Calculated properties

monoclinic Ni4AuIn [C2/m, no. 12] (at 7.5 GPa) was studied in r2SCAN meta-GGA, where its V/N equals 13 Å^3/atom.

Within HSE06 hybrid DFT, monoclinic Y2In4O9 [Cm, no. 8] (+1% biaxial strain in the (001) plane) is found to have a computed bandgap of 2.9 eV.